HCl on the fully Si–CH$_{3}$ terminated Si(111) surface, coverage 0.87 per nm², intact by r²SCAN+rVV10 -> adsorption-induced deformation energy of the surface 0.01 eV, molecular deformation energy on adsorption 0.00 eV, E$_{int}$ between the deformed adsorbate and surface -0.15 eV, nonlocal dispersion component of E$_{ads}$ -0.07 eV, ZPE change on adsorption 0.03 eV, top harmonic vibrational wavenumber of the adsorbate 2872 cm^-1
W (Im-3m), jump of one solute Si atom into a neighboring W vacancy, 2.74 Å jump with fractional vector 0.5, 0.5, 0.5 by r²SCAN + a wind-force scattering model (remark: this method missed its lab check; its sign is often wrong in transition metals) -> electron-wind coefficient K = Z*$_{wind}$ ρ for current along the jump (negative for a push along the electron flow) 54 μΩ·cm
cleavage of the Si-N bond in SiF$_{3}$-N(SiH$_{3}$)$_{2}$ (Si3N4 cluster model) by aqueous HF in the presence of H$_{3}$PO$_{4}$, 3 further explicit waters, etchant at 1 mol/L, its parts already together, an alternative to the lowest path found, associative path by ωB97M-V/C-PCM//B3LYP-D4 (remark: this method missed its lab check; ωB97M-V's Si-N barriers are far below those from measured etch rates) -> effective activation Gibbs energy at 25 °C (maximum rise above the lowest preceding minimum, reactants included) 61.5 kJ mol⁻¹
one F atom replacing one O atom in amorphous Ga-Zn oxide (Ga:Zn atomic ratio 5:1), at an O site originally bonded to Ga at 1.83 Å, Ga at 1.84 Å, Ga at 1.92 Å, Fermi level at the conduction band minimum, against ½F2 and ½O2 by HSE06 (relaxed in HSE06) (remark: a learned potential made the glass; not checked against measurements; one site in one model) -> charged-state formation energy (q = +1) 1.04 eV
gas-phase reaction GeH3(OH) → GeH3 + OH by a collision-limit estimate on ωB97M-V//PBE0-D3(BJ) (remark: not checked against measurements) -> log10 of an upper bound on the high-pressure rate constant in s⁻¹ at 200 °C -28.0, log10 of an upper bound on the high-pressure rate constant in s⁻¹ at 300 °C -20.1, log10 of an upper bound on the high-pressure rate constant in s⁻¹ at 400 °C -14.5
Ir(111), with a quarter layer of O in fcc hollows (2×2), C atom (in CH3; bonded to 3 H, and to Ir of the surface) of reacted ZnMe2 (split into CH3Zn (on Ir) and CH3 (on Ir)), coverage 0.98 per nm² by RPBE ΔSCF on r²SCAN+rVV10 geometries (remark: not checked against measurements; other products may be lower) -> core-level C 1s binding-energy shift (relative to C bonded to 3 H and Zn in gaseous ZnMe2, after adding the adsorbate-free surface's work function) -1.50 eV
gaseous ReO(NMe2)⁻, doublet, anion of: (dimethylamido)oxorhenium by PBE0-D3(BJ)//ωB97X-D3(BJ) -> electronic energy of the quartet relative to the doublet 0.23 eV
V_O in a-In-Zn-O (In:Zn = 5:1), 174-atom sample no. 4 by DD-PBE0 (remark: a learned potential made the glass; not checked against measurements) -> E$_{c}$ − E(+2/0), lowest-energy site for each charge state -0.32 eV
In-Ga-Zn oxide (amorphous, 2:1:2 metal atomic ratio), O atom (neighbours Zn at 1.99 Å (which has 4 O), In at 2.05 Å (4 O), In at 2.12 Å (5 O), Zn at 2.12 Å (4 O); 3.0 Å from the defect) at an O vacancy (charge 0; the missing O was bonded to 1 In, 1 Ga and 1 Zn; nearest metals Ga at 1.6 Å, Zn at 1.6 Å, In at 2.0 Å, In at 3.5 Å and Ga at 3.6 Å) by LAK with a full core hole on r²SCAN geometries (remark: such values missed their lab check; a learned potential made the glass) -> O K-edge XAS onset shift vs. the same atom in the defect-free structure -0.36 eV, O K-edge XAS spectral centroid relative to that of the same atom in the absence of the defect 0.04 eV
α-cristobalite SiO$_{2}$(101) with single silanols (one OH per surface Si) at 4.9 per nm², reaction O-H* + SiMe3Cl + pyridine → O-SiMe3* + pyridine·HCl (first ligand exchange), 1.63 nm² cell by ωB97M-V//r²SCAN+rVV10 with a CCSD(T) cluster correction (remark: r2SCAN+rVV10 missed its lab check on barriers) -> activation energy from the adsorbed state 1.03 eV, energy of the transition state above the separated reactants -0.36 eV, reverse activation energy from the adsorbed products 1.28 eV, ΔE‡_overall, largest rise from any state to a subsequent one, desorption step included 1.03 eV
aqueous cleavage of the Si-O bond of Si-OH at a corner of the cube Si8O12, whose other corners bear H (a cluster model of SiO2) by HF2⁻, 3 further explicit waters, etchant at 1 mol/L, associative path by ωB97M-V/SMD//B3LYP-D4 (remark: this method missed its lab check) -> electronic energy change on forming the reactant complex from the isolated reactants -47.0 kJ mol⁻¹, ΔE$_{elec}$ of TS1 (Si–F formation, H transfer) vs. separated reactants -65.3 kJ mol⁻¹, E$_{elec}$ rel. to isolated reactants (INT, adduct) -72.2 kJ mol⁻¹, electronic energy change from the isolated reactants to transition state 2 (Si-O bond dissociation) -17.0 kJ mol⁻¹, ΔE$_{elec}$ of the product complex vs. separated reactants -116.2 kJ mol⁻¹
5-layer stack of WS2 in AbA CaC AbA BcB CbC stacking, sites lettered from the bottom, anions in capitals by optB86b-vdW (remark: not checked against measurements) -> change in average atomic-site electrostatic potential from layer 1 to layer 2 (numbered from the bottom up) 63.8 mV, change in average atomic-site electrostatic potential from layer 2 to layer 3 (numbered from the bottom up) -57.0 mV, change in average atomic-site electrostatic potential from layer 3 to layer 4 (numbered from the bottom up) -57.7 mV, change in average atomic-site electrostatic potential from layer 4 to layer 5 (numbered from the bottom up) -7.9 mV
gaseous SnMe2(NH2)⁻, singlet, anion of: amidodimethyltin by ωB97X-D3(BJ) -> min. Sn-C distance (centre to ligand) 2.221 Å, longest centre–ligand distance r$_{max}$(Sn–C) 2.238 Å, interatomic distance d(Sn-N) 2.141 Å, carbon–tin–carbon angle 92 degrees, minimum C-Sn-N angle 93 degrees, largest C–Sn–N bond angle 96 degrees
NiAl (Pm-3m), Nb on Al's site by PBEsol (remark: not checked against measurements) -> ΔE$_{f}$ relative to the most stable Nb site (Ni-rich limit set by E$_{f}$ = 0 for a native defect) 0.00 eV, ΔE$_{f}$ relative to the most stable Nb site (Al-rich limit set by E$_{f}$ = 0 for a native defect) 0.00 eV, relative formation energy of Nb (most stable site = 0) at chemical potentials midway between the two limits 0.00 eV
V_O with 2 added H near the a-Al$_{2}$O$_{3}$/a-InGaZnO$_{4}$ interface, 0.6 Å into the amorphous Al2O3 from interface 1 by HSE06 (remark: one site in one model; a lower structure may be missing; not checked against measurements) -> energy required to remove 2 H as free atoms, with the charge staying at +2 4.43 eV
gas-phase dissociative ionization e⁻ + Hf(CH2SiMe3)Cl3 → Hf(CH2SiMe3)Cl2⁺ (rearranged) + Cl + 2 e⁻ by B2GP-PLYP-D3(BJ)//ωB97X-D3(BJ) (remark: not checked against measurements) -> 0 K thermochemical threshold energy 11.09 eV
reaction SnF$_{3}$Cl(g) + e⁻ → SnF$_{2}$Cl⁺(g) + F⁻(g) + e⁻ by CCSD(T)//ωB97X-D3(BJ) (remark: not checked against measurements) -> 0 K thermochemical threshold energy 10.85 eV
Pt_Si in NiSi$_{2}$(111) (Si termination, depth 1.4 Å) by rev-vdW-DF2 (remark: this method missed its lab check on pure metals) -> Pt_Si defect formation energy with chemical potentials from solid Pt and solid Si -0.33 eV, E$_{segr}$ from a like site at 4.6 Å depth to this site (negative if exothermic) 0.31 eV
clean (0001) facet of Ru, reaction AlH3(NMe3) → AlH2(NMe3)* + H* (AlH3(NMe3) = trihydrido(trimethylamine)aluminium) at a full inhibitor layer of aniline (bound by aniline → C6H6N* + ½ H2; 1.9 per nm²), 1.57 nm² cell, gas at 10 Pa by transition-state theory on r²SCAN+rVV10 (remark: not checked against measurements; with estimated vibrations) -> Arrhenius activation energy of the reaction from the adsorbed state at 250 °C 0.24 eV, log10(A / s⁻¹) for the reaction from the adsorbed state at 250 °C 13.1, log10 of the rate constant from the adsorbed state in s⁻¹ at 250 °C 10.8, log10 of the reaction probability at 250 °C 0.0
two-atom system of uncharged B and Re in free space, lowest electronic state found, relative to the separate atoms by scalar-relativistic MP2 (remark: not checked against measurements) -> pair potential V(r) at r = 0.2 Å 5995.1 eV, pair potential V(r) at r = 0.25 Å 3650.5 eV, pair potential V(r) at r = 0.3 Å 2384.2 eV, pair potential V(r) at r = 0.35 Å 1617.1 eV, pair potential V(r) at r = 0.4 Å 1123.2 eV, pair potential V(r) at r = 0.45 Å 798.7 eV
coherent rutile TiO$_{2}$/SiO$_{2}$ multilayer with periodic (110) stacking, 2 and 1 cation planes in turn, stress-free, space group Cmcm, the ideal rutile cell's axes a ≤ b by PBEsol on r²SCAN+rVV10 geometries (remark: this method missed its lab check; functionals give different space groups; one mode may be slightly unstable) -> aa component of the electronic dielectric tensor 5.99, b-axis optical permittivity 5.99, optical dielectric constant along the c axis 7.33
[MoOF(OH)$_{3}$]⁻ + H$_{2}$O = [MoOF(OH)$_{4}$]²⁻ + H⁺ (aqueous) by r²SCAN-D4/SMD//B3LYP-D4 with no outer waters and a literature proton hydration energy (remark: the same calculation in ωB97M-V/SMD missed its lab check; the method's mean absolute error on like measurements is 4.0 log units) -> acidity constant pK_a at 25 °C 18.9
formation of MoO$_{2}$F and HF from MoO$_{2}$F$_{2}$ and a free H atom via gas-phase abstraction by PW6B95-D3(BJ)//ωB97X-D3(BJ) (remark: the same calculation in ωB97M-V missed its lab check on transition metals' reaction enthalpies) -> enthalpy change of the reaction at 298 K -17.1 kJ mol⁻¹
surface reaction Ta(CH$_{3}$O)$_{3}$N(ads) → Ta(CH$_{3}$O)$_{3}$(ads) + N(ads) on ε-TaN(10$\bar{1}$1) with N termination by r²SCAN+rVV10//rev-vdW-DF2 (remark: the same calculation in rev-vdW-DF2 missed its lab check; the saddle is mainly another motion than the bond's breaking) -> activation barrier relative to the adsorbed reactant 2.05 eV